Calculations on the (11-20) surface of NaAcPo2 [R-3m] (12.0 Å film) with optPBE-vdW yield an electron affinity of 3.3 eV.

With optPBE-vdW, we obtain for monoclinic ZrO2 (110) [P21/c] (10.9 Å slab) an electron affinity of 2.4 eV. As measured, ZrO2 (phase not stated) has an electron affinity of 2.5 eV.

Calculations on the neutral Ge vacancy (site 2 of 2) in a sheet of GeAs2 (supercell of 48 atoms) with WC yield an electron affinity of 5.0 eV.

Calculations on orthorhombic AgInSe2 (010) (12.8 Å slab) with r2SCAN yield an electron affinity of 4.6 eV.

With mBEEF, we obtain for Mg2SeTe (110) [P4/mmm] (17.1 Å slab) an electron affinity of 4.0 eV.

With BEEF-vdW, we obtain for In3AsSSe2 (100) [Pmn21] (4.1 Å slab) an electron affinity of 4.1 eV.

With HSE06, we obtain for CdZn2S3 (11-20) [R3m] (3.9 Å slab) an electron affinity of 3.1 eV.

With r2SCAN+D3(BJ), we obtain for InAl2N3 (010) [Cc] (4.9 Å slab) an electron affinity of 3.8 eV.

Calculations on substitutional Te on the S site (next to 2 Sn and 1 Ti) in a sheet of TiSn3S2Se6 (x_Te = 12.5%) with AM05 yield an electron affinity of 5.8 eV.

With PBEsol, we obtain for a two-dimensional crystal of AsP an electron affinity of 4.0 eV.

With PBEsol, we obtain for InGaBP3 (010) [Cm] (9.1 Å slab) an electron affinity of 4.3 eV.

With HISS, we obtain for SrTeO4 (001) [Pbcn] (7.6 Å slab) an electron affinity of 3.4 eV.

With TM, we obtain for In2Al3P2As3 (100) [C2] (13.6 Å slab) an electron affinity of 3.4 eV.

Calculations on InGaAs2 (010) [Pmc21] (21.6 Å slab) with HSE06 yield an electron affinity of 4.1 eV.

With HISS, we obtain for the (11-20) surface of LiSnBr3 [R3c] (10.8 Å film) an electron affinity of 3.5 eV.

With PBEsol, we obtain for the (100) surface of Fr2VOF5 [I4mm] (6.3 Å film) an electron affinity of 4.4 eV.

With r2SCAN+rVV10, we obtain for the (110) surface of SrTcO3 [C2/m] (10.4 Å film) an electron affinity of 3.0 eV.

Calculations on a sheet of TeAsCl [P63mc] (2 layers) with LDA (remark: doubtful) yield an electron affinity of 6.8 eV.

Calculations on the (110) surface of Ca2NbN3 [C2/c] (10.8 Å film) with LDA yield an electron affinity of 0.8 eV.

Calculations on a sheet of NbPo2H [R3m] (2 layers) with rev-vdW-DF2 yield an electron affinity of 3.6 eV.

Calculations on a two-dimensional crystal of HfPt4S2Se8 with TASK (remark: doubtful) yield an electron affinity of 4.3 eV.

With LDA, we obtain for Li4SeO5 (001) [C2/c] (3.9 Å slab) an electron affinity of 2.7 eV.

With HISS, we obtain for the (110) surface of Tl2Pb2Se3 [C2/m] (8.2 Å film) an electron affinity of 3.1 eV.

With r2SCAN, we obtain for LaPtSbO6 (11-20) [P312] (5.3 Å slab) an electron affinity of 5.2 eV.

Calculations on the (11-20) surface of SrRh2O6 [P-31m] (5.2 Å film) with PBEsol yield an electron affinity of 5.5 eV.

Calculations on MgCdSe2 (010) [Cm] (6.4 Å slab) with HSE06 yield an electron affinity of 3.5 eV.

Calculations on the (010) surface of AgAlS2 [Pna21] (15.7 Å film) with PBEsol yield an electron affinity of 4.1 eV.

Calculations on the (110) surface plane of brannerite (UTi2O6) (3.4 Å slab) with HSE06 yield an electron affinity of 3.3 eV.

Calculations on Li4BaBi2 (10-10) [R-3m] (7.0 Å slab) with LDA (remark: doubtful: the cells may differ in a second way, such as a distortion that only some of them made, so their differences needn't come from the stated change) yield an electron affinity of 3.2 eV.

With HSEsol, we obtain for LaTaO4 (101) [I41/a] (9.7 Å slab) an electron affinity of 0.9 eV.

Calculations on the (001) surface of Na2HgF4 [C2/m] (5.1 Å film) with PBEsol yield an electron affinity of 3.9 eV.

Calculations on HgZnSeTe (11-20) [P3m1] (6.4 Å slab) with r2SCAN yield an electron affinity of 4.0 eV.